## Mg2In (space group P-1, #2)
DFT (r2SCAN) results
bulk elastic modulus: 45 GPa

## YPdPt2Ga2 (space group P-3m1, #164)
DFT (r2SCAN) results
bulk elastic modulus: 136 GPa

## Sc6Zn5Al (space group Cmmm, #65)
DFT (r2SCAN) results
bulk elastic modulus: 82 GPa

## Ti3TaMn2 (space group P4/mmm, #123)
DFT (r2SCAN) results
bulk elastic modulus: 126 GPa

## ZrMnGa5 (space group P4/mmm, #123)
DFT (r2SCAN) results
bulk elastic modulus: 96 GPa

## Ca4ScNb3N8 (space group R-3m, #166)
DFT (r2SCAN) results
bulk elastic modulus: 193 GPa

## C26H48Cl2P2Pd (space group P1, #1)
r2SCAN+rVV10 results
bulk elastic modulus: 12 GPa

## Ta2Ni2Ir (space group P4/mbm, #127)
DFT (r2SCAN) results
bulk elastic modulus: 273 GPa

## La2Ni2Ir (space group Immm, #71)
DFT (r2SCAN) results
bulk elastic modulus: 100 GPa

## pharmacolite (CaHAsO4·2H2O)
r2SCAN+rVV10 results
bulk elastic modulus: 51 GPa

## HfCuSi (space group P4/nmm)
DFT (r2SCAN) results
bulk elastic modulus: 163 GPa

## Nb2Mn3Ni (space group P63/mmc)
DFT (r2SCAN) results
bulk elastic modulus: 134 GPa

## Ba3Ag2Au4 (space group C2/m)
DFT (r2SCAN) results
bulk elastic modulus: 47 GPa

## SrNbP (space group P4/nmm, #129)
r2SCAN+rVV10 results
bulk elastic modulus: 47 GPa

## Cs2B12I12 (space group R-3, #148)
r2SCAN+rVV10 results
bulk elastic modulus: 11 GPa

## NiPuF6 (space group R-3)
r2SCAN+U results
bulk elastic modulus: 22 GPa